Simulation summary

| crystal | symmetry | functional | result |
|---|---|---|---|
| Ti5TaRu4 | P4/mmm | r2SCAN | electrons per atom (filled shells, Ti 3d) 2.8; band centre from the Fermi level (filled shells, Ti 3d) -2.37 eV; electrons per atom (filled shells, Ta 5d) 4.1; band centre from the Fermi level (filled shells, Ta 5d) -1.79 eV; electrons per atom (filled shells, Ru 4d) 7.4; band centre from the Fermi level (filled shells, Ru 4d) -2.93 eV |
| orthorhombic PuPtBaS3 | Cmcm | r2SCAN | electrons per atom (filled shells, Ba 5p) 6.0; band centre from the valence band top (filled shells, Ba 5p) -13.25 eV; electrons per atom (filled shells, Pt 5d) 8.8; band centre from the valence band top (filled shells, Pt 5d) -2.93 eV; electrons per atom (filled shells, Pu 6d) 2.5; electrons per atom (filled shells, Pu 5f) 5.2 |
| monoclinic GaLaGe | Cc | r2SCAN | electrons per atom (filled shells, La 5d) 2.2; band centre from the Fermi level (filled shells, La 5d) -2.30 eV; electrons per atom (filled shells, La 4f) 0.1; band centre from the Fermi level (filled shells, La 4f) -1.79 eV; electrons per atom (filled shells, Ga 4s) 1.0; band centre from the Fermi level (filled shells, Ga 4s) -7.15 eV |
| bassanite (Ca2(SO4)2·H2O) | C2 | r2SCAN | electrons per atom (filled shells, H 1s) 0.3; band centre from the valence band top (filled shells, H 1s) -6.23 eV; electrons per atom (filled shells, S 3p) 1.2; band centre from the valence band top (filled shells, S 3p) -5.93 eV; electrons per atom (filled shells, O 2p) 5.0; band centre from the valence band top (filled shells, O 2p) -2.68 eV |
| cubic PdAgCs2F6 | Fm-3m | r2SCAN | electrons per atom (filled shells, Cs 5p) 5.9; band centre from the Fermi level (filled shells, Cs 5p) -6.89 eV; electrons per atom (filled shells, Ag 4d) 9.7; band centre from the Fermi level (filled shells, Ag 4d) -2.28 eV; electrons per atom (filled shells, Pd 4d) 8.1; band centre from the Fermi level (filled shells, Pd 4d) -3.00 eV |
| cubic AlFeCa3Si3O12 | Ia-3 | r2SCAN+U | electrons per atom (filled shells, O 2p) 5.2; band centre from the valence band top (filled shells, O 2p) -2.46 eV |
| Y3CoAl3Si2 | P-62m | r2SCAN | electrons per atom (filled shells, Si 3p) 3.0; band centre from the Fermi level (filled shells, Si 3p) -2.91 eV |
| tetragonal GaY8Ge5 | I-4 | r2SCAN | electrons per atom (filled shells, Y 4d) 1.9; band centre from the Fermi level (filled shells, Y 4d) -1.76 eV; electrons per atom (filled shells, Ga 4s) 1.2; band centre from the Fermi level (filled shells, Ga 4s) -5.85 eV; electrons per atom (filled shells, Ga 4p) 2.5; band centre from the Fermi level (filled shells, Ga 4p) -1.01 eV |
| tetragonal GaZn3Ni12 | P4/mmm | r2SCAN | electrons per atom (filled shells, Ni 3d) 8.9; band centre from the Fermi level (filled shells, Ni 3d) -1.89 eV; electrons per atom (filled shells, Zn 3d) 10; band centre from the Fermi level (filled shells, Zn 3d) -7.26 eV; electrons per atom (filled shells, Ga 4s) 1.3; band centre from the Fermi level (filled shells, Ga 4s) -7.56 eV |
| Y3Mg2Zr2 | Cmmm | r2SCAN | electrons per atom (filled shells, Y 4d) 2.2; band centre from the Fermi level (filled shells, Y 4d) -1.12 eV; electrons per atom (filled shells, Zr 4d) 3.2; band centre from the Fermi level (filled shells, Zr 4d) -1.21 eV |
| orthorhombic GaZnCu3 | Cmcm | r2SCAN | electrons per atom (filled shells, Ga 4p) 3.0; band centre from the Fermi level (filled shells, Ga 4p) -3.67 eV |
| black dioptase (CuSiO3) | - | r2SCAN | electrons per atom (filled shells, Cu 3d) 9.2; band centre from the valence band top (filled shells, Cu 3d) -2.00 eV; electrons per atom (filled shells, Si 3p) 0.9; band centre from the valence band top (filled shells, Si 3p) -5.30 eV; electrons per atom (filled shells, O 2p) 5.2; band centre from the valence band top (filled shells, O 2p) -3.72 eV |
| monoclinic CuYGe2 | P21/m | r2SCAN | electrons per atom (filled shells, Y 4d) 2.2; band centre from the Fermi level (filled shells, Y 4d) -3.17 eV; electrons per atom (filled shells, Cu 3d) 9.7; band centre from the Fermi level (filled shells, Cu 3d) -3.88 eV; electrons per atom (filled shells, Ge 4s) 1.4; band centre from the Fermi level (filled shells, Ge 4s) -9.54 eV |
| Li4Ba3Sn8 | C2/m | r2SCAN | electrons per atom (filled shells, Ba 5p) 6.0; band centre from the Fermi level (filled shells, Ba 5p) -14.23 eV; electrons per atom (filled shells, Sn 5s) 1.6; band centre from the Fermi level (filled shells, Sn 5s) -7.21 eV; electrons per atom (filled shells, Sn 5p) 3.2; band centre from the Fermi level (filled shells, Sn 5p) -2.30 eV |
| tetragonal InRuCo2C | P4/mmm | r2SCAN | electrons per atom (filled shells, In 5p) 2.2; band centre from the Fermi level (filled shells, In 5p) -3.98 eV; electrons per atom (filled shells, C 2p) 3.4; band centre from the Fermi level (filled shells, C 2p) -5.72 eV |
| orthorhombic SnY5 | Cmmm | r2SCAN | electrons per atom (filled shells, Y 4d) 2.1; band centre from the Fermi level (filled shells, Y 4d) -1.14 eV; electrons per atom (filled shells, Sn 5s) 1.4; band centre from the Fermi level (filled shells, Sn 5s) -7.55 eV; electrons per atom (filled shells, Sn 5p) 3.2; band centre from the Fermi level (filled shells, Sn 5p) -2.31 eV |
| rhombohedral InPtPdLa | R3m | r2SCAN | electrons per atom (filled shells, Pt 5d) 9.0; band centre from the Fermi level (filled shells, Pt 5d) -3.27 eV; electrons per atom (filled shells, In 5s) 1.2; band centre from the Fermi level (filled shells, In 5s) -6.24 eV; electrons per atom (filled shells, In 5p) 2.0; band centre from the Fermi level (filled shells, In 5p) -3.03 eV |
| hexagonal Au2Ca | P63/mmc | r2SCAN | electrons per atom (filled shells, Au 5d) 9.8; band centre from the Fermi level (filled shells, Au 5d) -4.49 eV |
| tetragonal Eu2H2BrCl | P4mm | r2SCAN | electrons per atom (filled shells, Br 4p) 5.3; band centre from the valence band top (filled shells, Br 4p) -5.31 eV; electrons per atom (filled shells, Cl 3p) 5.4; band centre from the valence band top (filled shells, Cl 3p) -5.64 eV |
| tetragonal ZnCu2Ti | P4/mmm | r2SCAN | electrons per atom (filled shells, Ti 3d) 3.0; band centre from the Fermi level (filled shells, Ti 3d) -1.68 eV; electrons per atom (filled shells, Cu 3d) 9.7; band centre from the Fermi level (filled shells, Cu 3d) -3.38 eV; electrons per atom (filled shells, Zn 3d) 10; band centre from the Fermi level (filled shells, Zn 3d) -7.63 eV |
| Ba3Pb2(BO3)3Cl | C2221 | r2SCAN | electrons per atom (filled shells, Ba 5p) 5.9; band centre from the valence band top (filled shells, Ba 5p) -11.27 eV; electrons per atom (filled shells, Pb 6s) 1.8; band centre from the valence band top (filled shells, Pb 6s) -5.68 eV; electrons per atom (filled shells, Pb 6p) 1.0; band centre from the valence band top (filled shells, Pb 6p) -3.21 eV |
| tetragonal Ru4Ce3Ge13 | P42mc | r2SCAN | electrons per atom (filled shells, Ce 5d) 2.4; band centre from the Fermi level (filled shells, Ce 5d) -3.12 eV; electrons per atom (filled shells, Ce 4f) 1.1; band centre from the Fermi level (filled shells, Ce 4f) -0.55 eV; electrons per atom (filled shells, Ru 4d) 7.4; band centre from the Fermi level (filled shells, Ru 4d) -2.44 eV |
| triclinic AlGaCdTeS3 | P1 | r2SCAN+rVV10 | electrons per atom (filled shells, Cd 4d) 10; band centre from the valence band top (filled shells, Cd 4d) -7.88 eV; electrons per atom (filled shells, Ga 4s) 1.0; band centre from the valence band top (filled shells, Ga 4s) -7.35 eV; electrons per atom (filled shells, Ga 4p) 1.8; electrons per atom (filled shells, Al 3p) 1.7 |
| rhombohedral Ga4Pd2RhLa | R-3m | r2SCAN | electrons per atom (filled shells, La 5d) 2.1; band centre from the Fermi level (filled shells, La 5d) -2.07 eV; electrons per atom (filled shells, La 4f) 0.2; band centre from the Fermi level (filled shells, La 4f) -1.19 eV; electrons per atom (filled shells, Rh 4d) 8.4; band centre from the Fermi level (filled shells, Rh 4d) -2.87 eV |
| Ag6MnGeS8 | F-43m | r2SCAN | electrons per atom (filled shells, Ag 4d) 9.7; band centre from the Fermi level (filled shells, Ag 4d) -3.63 eV; electrons per atom (filled shells, Mn 3d) 5.4; band centre from the Fermi level (filled shells, Mn 3d) -3.08 eV; electrons per atom (filled shells, Ge 4s) 1.2; band centre from the Fermi level (filled shells, Ge 4s) -10.55 eV |
| triclinic RuCo2Sr3O9 | P1 | r2SCAN+U | electrons per atom (filled shells, Co 3d) 6.8; band centre from the Fermi level (filled shells, Co 3d) -4.72 eV; electrons per atom (filled shells, Ru 4d) 5.4; band centre from the Fermi level (filled shells, Ru 4d) -4.95 eV; electrons per atom (filled shells, O 2p) 5.1; band centre from the Fermi level (filled shells, O 2p) -2.75 eV |
| FrLiS | P4/nmm | r2SCAN+rVV10 | electrons per atom (filled shells, S 3p) 5.4; band centre from the valence band top (filled shells, S 3p) -0.86 eV |
| tetragonal PdWHf2 | P4/mmm | r2SCAN | electrons per atom (filled shells, Hf 5d) 3.0; band centre from the Fermi level (filled shells, Hf 5d) -2.31 eV; electrons per atom (filled shells, W 5d) 5.1; band centre from the Fermi level (filled shells, W 5d) -1.77 eV; electrons per atom (filled shells, Pd 4d) 9.2; band centre from the Fermi level (filled shells, Pd 4d) -3.91 eV |
| orthorhombic Ru3Er2Ge5 | Ibam | r2SCAN | electrons per atom (filled shells, Ge 4p) 2.7; band centre from the Fermi level (filled shells, Ge 4p) -3.85 eV |
| orthorhombic K2MoO6P | Fmm2 | r2SCAN+U | electrons per atom (filled shells, O 2p) 4.9; band centre from the valence band top (filled shells, O 2p) -3.60 eV |
| monoclinic TeSeO4 | Cc | r2SCAN | electrons per atom (filled shells, O 2p) 4.8; band centre from the valence band top (filled shells, O 2p) -3.12 eV |
| monoclinic InLi3Br6 | C2/c | r2SCAN+rVV10 | electrons per atom (filled shells, In 5s) 0.9; band centre from the valence band top (filled shells, In 5s) -5.40 eV; electrons per atom (filled shells, In 5p) 1.5; electrons per atom (filled shells, Br 4p) 5.5; band centre from the valence band top (filled shells, Br 4p) -1.34 eV |